Calculated properties

Mn3Ir(10-10) (P6_3/mmc), 4.4 Å film by revPBE (remark: doubtful) => N(E) within ~0.2 eV of E_F 1.421 states/eV per atom